Calculated properties

PBE0 run on thortveitite-type yttrium disilicate finished: net moment = 0.00 μB/atom
r2SCAN+rVV10 run on Sn4SbTe3 in #166, (01-15) facet finished: surface energy = 0.43 J/m2
DFT-r2SCAN run on RuCoCaO5 in #2 finished: volume = 12.0 Å³/atom
DFT-r2SCAN run on Zr6P2N in C2/m finished: energy of formation = -1.25 eV/atom
DFT-HSE06 run on ScBi3O6 in #148 finished: calculated band gap = 3.38 eV
Boltzmann equation in PET-OMat, on a structure that the potential relaxed and DFT didn't run on Ni4MgO8 in #166, temperature: 300 (remark: without scattering by spins) finished: lattice thermal conductivity along b at 300 K by the Boltzmann equation in a learned potential = 24.07 W/(m K), lattice thermal conductivity along c at 300 K by the Boltzmann equation in a learned potential = 6.75 W/(m K)
DFT-r2SCAN run on Mg2VO3 in P-3m1 finished: volume = 9.4 Å³/atom
DFT-r2SCAN run on Hf3Ca2O8 in #12 finished: bulk modulus = 126 GPa
r2SCAN, with independent particles run on InNi3H in #221 finished: film's extinction coefficient k at 193 nm = 1.72, film's refractive index n at 193 nm = 1.95
r2SCAN+rVV10 run on calcium thiogallate in #66 finished: bulk modulus = 47 GPa
DFT-r2SCAN run on Ca2PbGe2 in P4/mbm, (301) surface finished: surface energy = 0.68 J/m2
Meep, on r2SCAN+rVV10 run on zinc blende mercury selenide finished: wire-grid extinction ratio at 365 nm = 14.2 dB, wire-grid transmittance at 365 nm = 69 %
r2SCAN+rVV10 run on AlGa3N4 in #6 finished: shear modulus = 118 GPa, Young's modulus = 296 GPa
DFT-r2SCAN run on Tm2Ru in I4/mcm (remark: 4f moments left out) finished: net moment = 0.00 μB/atom
DFT-HSE06 run on Hf3SiO8 in #215 finished: calculated least direct gap = 6.10 eV
DFT-r2SCAN run on Gd3EuS4 in #47 finished: largest atomic moment = 7.03 μB, magnetisation = 0.00 T, size of the spin polarisation at Fermi level = 0.00 %, lead of parallel spins over the best other order = -33 meV per magnetic atom